First-principles data

Compound, Symmetry, Method, Remark, Formation energy from the elements [eV atom⁻¹]
VCr2Rh9, P-3m1, DFT (PBEsol), -, -0.21
V3Te, Pm-3m, optB88-vdW, doubtful: it includes the strain energy of another functional's geometry, 0.20